HNEtMe adsorbed on fluorinated α-Al2O3(0001), with 15.3 bridging F per nm², non-dissociative adsorption, θ = 0.73 nm⁻²
functional: HSE06-D3//r2SCAN+rVV10
remark: not checked against measurements
adsorption energy (negative if bound): -0.42 eV

HfI4 adsorbed on amorphous SiO2 with 4.1 Si-CH3 per nm², coverage 0.69 per nm², intact
functional: r2SCAN+rVV10
remark: not checked against measurements; one small patch, and a learned potential made the glass; at best metastable, as a reacted form is lower in r2SCAN+rVV10
adsorption energy (negative if bound): -0.82 eV

Sn(NMe2)4 adsorbed on hydroxylated monoclinic HfO2(-111), with 2.3 terminal OH, 2.3 bridging OH and 2.3 H2O per nm², coverage 0.76 per nm², intact
functional: RPBE-D3//r2SCAN+rVV10
remark: not checked against measurements; at best metastable, as a reacted form is lower in r2SCAN+rVV10; a bond of the surface opens
adsorption energy (negative if bound): -1.08 eV

BCl3 on (1×1)-H/Ru(0001), H at fcc sites, non-dissociative adsorption, θ = 0.99 nm⁻²
functional: r2SCAN+rVV10
remark: not checked against measurements
adsorption energy (negative if bound): -0.41 eV

CO2 adsorbed on Rh(111) already carrying 11.9 F adatoms per square nanometre, cell cross-section 1.01 nm^2
functional: rev-vdW-DF2
remark: this method missed its lab check on clean surfaces
adsorption energy E_ads (negative = bound): -0.38 eV

W(NtBu)2(NMe2)2 adsorbed on Si(100)-(2×1), with one Cl on each dimer atom, non-dissociative adsorption, θ = 0.42 nm⁻²
functional: HSE06-D3//r2SCAN+rVV10
remark: not checked against measurements; the gap nearly closes, so it's sensitive to the cell and method
adsorption energy (negative if bound): -0.67 eV

C2H6 on clean RuAl(110), non-dissociative adsorption, θ = 1.00 nm⁻²
functional: vdW-DF2
remark: the same calculation in r2SCAN+rVV10 missed its lab check
adsorption energy (negative if bound): -0.26 eV

HF/a-Si3N4 (4.3 NH2 nm⁻², 4.3 NH nm⁻²), non-dissociative adsorption, θ = 0.86 nm⁻²
functional: rev-vdW-DF2//r2SCAN+rVV10
remark: not checked against measurements; one small patch, and a learned potential made the glass; the surface is metastable, as it has a lower form
adsorption energy (negative if bound): -0.95 eV

AlMe3 adsorbed on GaN(10-10), with one OH on each top Ga and one H on each top N, non-dissociative adsorption, θ = 1.01 nm⁻²
functional: rev-vdW-DF2//r2SCAN+rVV10
remark: not checked against measurements; counts from the monomer, though the vapour can be largely dimers
adsorption energy (negative if bound): -1.29 eV

C2H6 on Si0.5Ge0.5(100) where every dimer has OH on its Si atom and H on its Ge atom, these alternating sides along the row, non-dissociative adsorption, θ = 0.82 nm⁻²
functional: rev-vdW-DF2//r2SCAN+rVV10
remark: not checked against measurements; one random arrangement of the alloy
adsorption energy (negative if bound): -0.21 eV

SiMe4 adsorbed on Ir(111), with a quarter layer of O in fcc hollows (2×2), non-dissociative adsorption, θ = 0.98 nm⁻²
functional: r2SCAN+rVV10
remark: not checked against measurements
adsorption energy (negative if bound): -0.76 eV

MoCl5/anatase TiO2(101) adsorption system with a bare substrate, non-dissociative adsorption, θ = 0.86 nm⁻²
functional: RPBE-D3//r2SCAN+rVV10
remark: not checked against measurements
adsorption energy (negative if bound): -1.76 eV

ZrCl4 on hydroxylated β-Ga2O3(010) with 5.8 nm⁻² terminal and 5.8 nm⁻² bridging OH, non-dissociative adsorption, θ = 0.73 nm⁻²
functional: r2SCAN+rVV10
remark: not checked against measurements; partly dissociated, with a bond stretched by over 18%; at best metastable, as a reacted form is lower in r2SCAN+rVV10
adsorption energy (negative if bound): -2.50 eV

Hf(MeCp)2Me(OMe) adsorbed on bare Cu(111), non-dissociative adsorption, θ = 0.67 nm⁻²
functional: r2SCAN+rVV10
remark: this method missed its lab check
adsorption energy (negative if bound): -1.19 eV

C2H4 adsorbed on single-layer MoS2 without a substrate, non-dissociative adsorption, θ = 0.72 nm⁻²
functional: ωB97M-V//r2SCAN+rVV10
remark: not checked against measurements
adsorption energy (negative if bound): -0.23 eV

MoO2I* on Mo(321)
functional: RPBE//rev-vdW-DF2
remark: the same calculation in rev-vdW-DF2 missed its lab check; some starts fell apart, so it may be short-lived
adsorption energy E_ads (negative = bound): -4.94 eV
energy of formation from Mo(s), HI(g), H2O(g) and H2(g): -3.68 eV

atomic Cl adsorbed on Si-terminated tetragonal MoSi2(112) precovered with 4.8 Si per nm², 1.24 nm² cell
functional: RPBE//rev-vdW-DF2
remark: the same calculation in rev-vdW-DF2 missed its lab check on clean surfaces; an adsorbed state may be short-lived
adsorption energy E_ads (negative = bound): -3.32 eV
adsorption energy penalty vs. the clean surface (positive = weaker binding): 0.13 eV

atomic N adsorbed on bare C54-TiSi2(001), 0.64 adsorbates per nm²
functional: r2SCAN+rVV10
remark: not checked against measurements; the thin slab distorts; the surface is metastable, as it has a lower form
adsorption energy (negative if bound): -6.68 eV
adsorption energy referenced to half a gas-phase N2 molecule: -1.88 eV